DFT results

Calculations on the (110) surface of CuSnSb (F-43m) (4.6 Å film) with PET-MAD-S 1.6 (machine-learned potential) yield a γ_surf of 0.39 J/m2.
Calculations on H substituting for O (6-fold site) in T′-La2CuO4 (I4/mmm) (1 in 20) with DFT (PBEsol) yield a substitutional energy of 2.10 eV.
Calculations on the (0 1 0) face of monoclinic ordered Mg₀.₅Cd₀.₅Te (#12) (d_slab = 10.5 Å) with DFT (r2SCAN) yield a γ_surf of 0.49 J/m2.
Calculations on a neutral Mo-on-Ti antisite in TiMo7 (R-3m) (32-atom cell) with hybrid DFT (HSE06) yield a DOS near EF (about ±0.4 eV) of 0.405 states/eV per atom.
With DFT (r2SCAN), we obtain for a neutral tantalum vacancy in rhombohedral C₃Nb₅Ta (#146) (36-atom cell, chemical potentials of the pure elements) an energy of formation of 5.30 eV.
Calculations on a phosphorus dopant on an indium site in monoclinic InNbO₄ (#13) (1/4 substitution) with r2SCAN+rVV10 yield a substitutional energy of 2.28 eV.
Calculations on the (112̄0) face of hexagonal BIr (#187) (d_slab = 13.6 Å) with DFT (r2SCAN) yield a mean NN distance of 2.158 angstrom, a vertical distance between the film's topmost and bottommost nuclei of 12.04 angstrom and a minimum distance between any two atoms of 2.049 angstrom.
Calculations on triclinic Li₃NO₈Ta₃ (#1) (two widely spaced dopants) with r2SCAN+D3(BJ)-ATM (remark: doubtful: the reference from which the result counts may be unsound) yield an E_int of the pair (< 0 for attraction) of -0.013 eV.
With hybrid DFT (HSE06), we obtain for a cadmium dopant on a gallium site (site 1 of 2) in monoclinic GaSb₃Sr₃ (#14) (1/8 substitution) a calculated largest energy gap near the Fermi level of 0.765 eV and a calculated HOMO-LUMO energy gap ΔEHL of 0.000 eV.
With hybrid DFT (HSE06), we obtain for the (0 1 0) face of orthorhombic FH₂ORb (#62) (d_slab = 4.1 Å) (remark: doubtful: the cells may differ in a second way, such as a distortion that only some of them made, so their differences needn't come from the stated change) a calculated minimum direct energy gap of 6.580 eV.
With HSEsol, we obtain for the (0 1 0) face of monoclinic Fr₂I₅Tl₃ (#12) (d_slab = 7.6 Å) a CBM depth below vacuum of 1.95 eV.
With HISS+SOC, we obtain for Ba4CaF10 (I4/m) (remark: doubtful) a hole effective mass (harmonic mean over directions) of 3.728 m₀.
With DFT (LDA), we obtain for a neutral magnesium vacancy in tetragonal Ac₂MgO₄ (#139) (simulation box of 35 atoms) (remark: doubtful: the moment doesn't fit the electron count, so bands are partly filled on this k-mesh) a total spin magnetic moment of the cell of 1.79 μ_B and a largest on-site spin moment of 0.216 μ_B.
Calculations on the (112̄0) face of hexagonal Hf₂N₄NbZr (#187) (d_slab = 6.2 Å) with DFT (r2SCAN) yield a work function of 3.98 eV.
Calculations on the (0 0 1) face of monoclinic CoCu₅Ti₆ (#12) (d_slab = 18.9 Å) with DFT (r2SCAN) (remark: doubtful) yield a work function of 4.07 eV.
Calculations on the (010) surface of Ga3NAsSb (Imm2) (9.8 Å film) with r2SCAN+SOC yield a work function of 3.91 eV.